DFT results

With TASK, we obtain for nitrogen substituted for oxygen near the interface of amorphous Al2O3 with the (001) face of bixbyite In2O3 (depth into In2O3 (bixbyite) from interface 1: 0.1 Å) (remark: one site in one model; the same calculation in HSE06 missed its lab check) a 0/-1 ionization level above the VBM of bixbyite In2O3 of 1.14 eV.